DFT results

At the r2SCAN+rVV10 level, ZnMnO3 in R-3 shows a mass per unit volume of 5.80 g/cc, a decomposition energy (negative if stable) of 3 meV/atom and an atomisation energy per atom of 4.69 eV per atom. At the Boltzmann equation in r2SCAN, with Hg's mass set to 65.4 level, HgBeTe2 in I-42d (temperature: 300, mass of: Hg, mass: 65.4) shows a wave-like tunneling fraction of the lattice thermal conductivity at 300 K from the Boltzmann transport equation in r2SCAN with the mass of one element altered of 3.08 %, a Γ_4ph/Γ_total of heat-carrying phonons at 300 K (r2SCAN, BTE, mass of one element changed) of 20.8 %, a phonon MFP at 50% κ_L accumulation at 300 K from the r2SCAN BTE with the atomic mass of one element modified of 74.1 nm, a κ_L along a at 300 K (BTE, r2SCAN, one element's mass modified) of 3.52 W/m·K, a b-direction κ_ph at 300 K from the Peierls–Boltzmann equation at the r²SCAN level, with one element assigned a different atomic mass of 3.52 W/m·K and a κ_L along c at 300 K (r2SCAN BTE, mass of one atomic species changed) of 2.96 W/m·K. According to HSE06 with spin-orbit coupling, CsCu5Se3 in Pmma has an electron density-of-states effective mass on the n side of 0.64 mₑ and a calculated excess of the smallest direct bandgap over the fundamental bandgap of 0.03 eV. According to r2SCAN+rVV10, cadmium diarsenide in #98 has a magnetization M of 0.00 μB/atom. At the r²SCAN level, Sr₂MnTeO₆ in #14 shows an E_f of -2.35 eV per atom. According to r2SCAN+U, Cu₂Mg(PO₄)₂ in #2 has an E_f of -2.13 eV per atom. At the r²SCAN level, Pd₂InSn₂ in #127 shows a magnetization M of 0.00 μB/atom. According to r²SCAN, NaYIrO₄ in #38 (remark: the magnetic order is undecided) has a magnetization M of 0.03 μB/atom. At the r²SCAN level, Ga₂Ge₂S₅ in #33 shows a volume of 22.9 Å^3/atom. According to G₀W₀@r2SCAN, with spin-orbit coupling where it matters, averaged at 300 K, over all directions, BaS3 in P-421m has a direction-averaged hole mass from G0W0 of 1.717 mₑ. At the Boltzmann equation in the hybrid HSE06 level, NiV₂Te₂O₁₀ in #2 (remark: without scattering by spins) shows an anisotropy factor κ_lat(max)/κ_lat(min) at T = 300 K from the BTE with the HSE06 hybrid functional of 1.71, a lattice thermal conductivity along the least conductive direction at 300 K (BTE, HSE06) of 1.86 W/m·K and a mean phonon thermal conductivity at 300 K from Boltzmann transport with the HSE06 hybrid functional of 2.70 W/m·K. At the r²SCAN level, the (001) surface of monoclinic Li2SnO3 in C2/c shows a surface formation energy of 0.86 J m-2.